Calculated properties

| formula | symmetry | case | method | remark | ballistic conductance per cross-sectional area (300 K, current along the wire) [×10¹⁵ S/m²] |
|---|---|---|---|---|---|
| intermetallic Al<sub>3</sub>Ir | P6<sub>3</sub>/mmc | free-standing [0001] nanowire (d = 0.63 nm), 16 atoms per repeat, as Al12Ir4, in a competing spin state with moments of up to 0.12 μB that sum to 0.3 μB | r2SCAN meta-GGA | not checked against measurements; partly reconstructed from the ideal cut; another spin state competes | 0.593 |